DFT results

| crystal | space group | case | functional | remark | result |
|---|---|---|---|---|---|
| m-HfO₂ | - | pair made of an interstitial N atom and F at the O position, charge-state-specific ground-state geometry | HSE06 hybrid DFT | the pair may not be bound; the supercell may bias an open shell's anisotropy; not checked against measurements | change in formation energy at a hydrostatic volume change of -1.5% (charge +3, Fermi level at the valence band top) 114 meV; change in formation energy at a hydrostatic volume change of +1.5% (charge +3, Fermi level at the valence band top) -153 meV; change in formation energy at -2% biaxial strain in the (001) plane (charge +3, Fermi level at the valence band top) 56 meV; change in formation energy at +2% biaxial strain in the (001) plane (charge +3, Fermi level at the valence band top) -216 meV; change in formation energy at -1% strain under uniaxial stress along [100] (charge +3, Fermi level at the valence band top) -32 meV; change in formation energy at +1% strain under uniaxial stress along [100] (charge +3, Fermi level at the valence band top) 21 meV |
| bare CoSi₂(111) slab whose topmost trilayer is Si–Co–Si | - | O atom (bonded to C; one of 4 alike) of intact adsorbed W(CO)6, θ = 0.91 nm⁻² | RPBE ΔSCF on r2SCAN+rVV10 geometries | its lab check passed, but had no case like this; partly dissociated, with a bond stretched by over 18%; at best metastable, as a reacted form is lower | core-level O 1s binding energy (from the Fermi level, calibrated to one measured line) 532.13 eV |
| bare Ge(100), with buckled dimers (p(2×2)) | - | Cl atom (bonded to Ge of the surface) of the adsorbed product of the step MoO2Cl2 → MoO2Cl* + Cl*, coverage 0.78 per nm² | HSE06 ΔSCF on r2SCAN+rVV10 geometries | its lab check passed, but had no case like this; the product may have lower forms | core-level Cl 2p3/2 binding energy (from the vacuum level of the adsorbate-free surface, calibrated to one measured line) 202.97 eV |
| Ti(NMe2)4 adsorbed on β-Si3N4(0001) with 6.0 OH and 6.0 NH per nm² | - | undissociated, 0.67 molecules/nm² | r2SCAN+rVV10 | the surface is metastable, as it has a lower form; at best metastable, as a reacted form is lower in r2SCAN+rVV10 | net Bader charge on the adsorbate 0.14 e; vacuum level shift on adsorption -1.25 eV |
| C1 Mo2 | Pbcn | W at the Mo position, element-rich limits at μ_i = μ_i(pure element) or where a vacancy formation energy reaches zero, other compounds neglected | RPBE on r2SCAN geometries | not checked against measurements | solution energy (Mo-rich, W from bulk W) 0.12 eV; solution energy (C-rich, W from bulk W) -0.15 eV |
| SiMe3(NMe2) adsorbed on α-quartz SiO2(0001) with 9.7 geminal silanols per nm² | - | coverage 0.70 per nm², intact | r2SCAN+rVV10 | this method missed its lab check | adsorption energy (negative if bound) -0.81 eV |
| gas-phase reaction Fe(CO)4(CNMe) → Fe(CO)3(CNMe) + CO | - | CNMe: methyl isocyanide | PBE0-D3(BJ) | this method missed its lab check; a ground state's spin is unsure | bond dissociation enthalpy at 298 K 159.5 kJ/mol; reaction entropy at 298 K and 1 bar 201 J/(mol K) |
| OCH₂CF₃⁻ loss from AlCl₂(OCH₂CF₃)⁻ to form AlCl₂ in the gas phase | - | - | ωB97M-V//ωB97X-D3(BJ) | not checked against measurements | dissociation energy at 0 K 3.68 eV |
| gaseous Si(OH)(OMe)2⁺ | - | singlet, cation of: hydroxodimethoxosilicon | ωB97X-D3(BJ) | - | zero-point energy 2.764 eV |
| Zn in place of one Rh atom 0.8 Å below the Si-terminated MnP-type RhSi(011) surface | - | axes b < a < c | RPBE on rescaled rev-vdW-DF2 geometries | the same calculation in rev-vdW-DF2 missed its lab check on pure metals | substitution energy (Zn taken from solid Zn, Rh returned to solid Rh) 1.48 eV; segregation energy (from the like site 3.3 Å deep, negative if this site is favored) -0.37 eV |
| elementary step Al(CH₃)₂F* → Al(CH₃)F* + CH₃* on RhAl(110) with mixed Al/Rh termination | - | - | RPBE//rev-vdW-DF2 | - | activation barrier from the adsorbed reactant 0.06 eV; energy of the transition state relative to the gas-phase reactant -0.68 eV |
| TiN(100) (clean surface) | - | reaction Ru(C6H6)(chd) → Ru(chd)* + C6H6* (Ru(C6H6)(chd) = (benzene)(1,3-cyclohexadiene)ruthenium) at a full inhibitor layer of butanethiol (bound by BuSH → C4H9S* + ½ H2; 5.6 per nm²), 1.78 nm² supercell | rev-vdW-DF2//r2SCAN+rVV10 | not checked against measurements; from a constrained structure, not a true saddle; its electronic state is in doubt; the inhibitors move aside, over an unknown barrier; the reference layer relaxed to a lower form | activation barrier (from the adsorbed state) 6.60 eV |
| polar orthorhombic (Pca21) ZrO2 with La on 12.5% of the cation sites and Nb on 12.5% of the cation sites | - | stress-free, one quasi-random Zr24La4Nb4O64 cell, single domain, axis 1 the long one and 3 along the polarization as counted from fluorite | DFT (PBEsol) | not checked against measurements; the polar phase is strongly distorted | elastic constant C11 184 GPa; elastic constant C22 319 GPa; elastic constant C33 300 GPa; elastic constant C23 112 GPa; elastic constant C13 54 GPa; elastic constant C12 75 GPa |
| previously adsorbate-free (101̄0) face of AlN loaded with 4.3 HBr per square nanometer | - | removal of one surface atom as AlBr3(g), 0.93 nm² surface cell | RPBE//r2SCAN+rVV10 | not checked against measurements; an upper bound | removal energy (at the easiest site found, with any ligands taken from the surface) 5.41 eV |
| adsorbed PF₃ on Mo(110) with preadsorbed N at 4.6 atoms/nm² | - | surface cell area 1.75 nm² | r2SCAN+rVV10//rev-vdW-DF2 | the same calculation in rev-vdW-DF2 missed its lab check on clean surfaces; the search may have missed a lower arrangement of the layer | adsorption energy (negative if bound) -1.93 eV |
| wurtzite CoO(0001) with 5.7 bridging OH per nm² (a model of cobalt's native oxide) | - | reaction O-H* + HfCl4 → O-HfCl3* + HCl at a full inhibitor layer of acetic acid (bound by AcOH + OH* → C2H3O2* + H2O; 5.7 per nm²), less one molecule per cell,, 1.40 nm² cell, gas at 10 Pa | transition-state theory on rev-vdW-DF2//r2SCAN+rVV10 | not checked against measurements; from a constrained structure, not a true saddle; the products lie above the transition state; this method nearly closes the oxide's gap; with estimated vibrations | log10 of the net rate per site in s⁻¹, ignoring competing reactions (150 °C) -0.1; log10 of the net rate per site in s⁻¹, ignoring competing reactions (250 °C) 3.0; log10 of the net rate per site in s⁻¹, ignoring competing reactions (350 °C) 4.0 |
| In-substituted polar orthorhombic HfO₂ with In on 6.25% of cation sites and 1.56% of the O sites vacant to compensate it | - | ε_biax = +2%, (111) film, one Hf₃₀In₂O₆₃ SQS, monodomain, axes: 1 long, 3 along P (P = 0 in fluorite) | r2SCAN meta-GGA | not checked against measurements | piezoelectric constant d33,f of a clamped film (along its normal) -0.96 pm/V |
| the gas-phase reaction Ga(CH2tBu)Cl2 → GaCl2 + CH2tBu | - | - | ωB97M(2)//PBE0-D3(BJ) | not checked against measurements | bond dissociation enthalpy at 298 K 314.9 kJ/mol |
| Bi1 Pd1 | Cmc2₁ | crystal structure from r2SCAN, cell edges b, a, c in order of increasing length | HSE06 hybrid DFT | - | ballistic conductance per area (across the (111) plane) 0.516 ×10¹⁵ S/m² |
| single gas-phase pair of neutral K and Ag atoms | - | vs. E_cm, classical scattering on the repulsive part of V(r), lowest state found | scalar-relativistic LDA | not checked against measurements | momentum-transfer cross section (at 100 eV) 4.02 Å²; momentum-transfer cross section (at 300 eV) 2.46 Å²; momentum-transfer cross section (at 1000 eV) 1.34 Å²; momentum-transfer cross section (at 3000 eV) 0.664 Å² |
| CsCl-type RuAl Σ3 (112)[11̄0] symmetric tilt boundary with Ti replacing Ru | - | GB solute coverage = 4.59 atoms nm⁻² | PBEsol + Landauer transport | the same calculation in r2SCAN missed its lab check on pure metals' clean boundaries; the solute changed the boundary's structure; may not be converged | specific resistance added to the clean boundary's 1.05 fΩ m²; specific resistance 1.67 fΩ m²; mean electron reflection probability 69.6 %; Landauer conductance per area 0.4157 ×10¹⁵ S/m² |
| polar orthorhombic (Pca21) HfO2 with Si on 6.25% of the cation sites | - | (111) film at 0% biaxial strain, one quasi-random Hf30Si2O64 cell, lowest unconstrained path found for polarization reversal in 32 formula units | DFT (PBEsol) | not checked against measurements | switching barrier 25.0 meV per formula unit |
| organosilica glass (SiCOH) with equimolar CH3 and Si (model composition Si₂₂C₂₂O₃₃H₆₆) | - | one triplet O2 molecule, single-cell bottleneck, center-to-nearest-atom distance 2.02 Å in the pristine glass, closest approach 2.43 Å between O and H, evaluated at the transition state | r2SCAN+rVV10 | the glass is a bond-switching model; the search can miss sites where the gas takes an electron or reacts; a lower path may be missing | harmonic wavenumber of the guest with the glass held still (highest mode) 1630 cm-1; harmonic wavenumber of the guest with the glass held still (2nd highest mode) 160 cm-1; harmonic wavenumber of the guest with the glass held still (3rd highest mode) 130 cm-1; harmonic wavenumber of the guest with the glass held still (4th highest mode) 120 cm-1; harmonic wavenumber of the guest with the glass held still (5th highest mode) 100 cm-1 |
| BeO (halite structure) | - | stress-free, space group Fm-3m, pseudocubic axes a ≤ b ≤ c | DFT (PBEsol) | the same calculation in r2SCAN+rVV10 missed its lab check; the rock-salt cell is probably only metastable; the soft mode is very sensitive to the pseudopotentials | soft-mode frequency along a 130 cm-1; soft-mode frequency along b 130 cm-1; soft-mode frequency along c 130 cm-1; soft-mode share of the ionic permittivity along a 1; soft-mode share of the ionic permittivity along b 1; soft-mode share of the ionic permittivity along c 1 |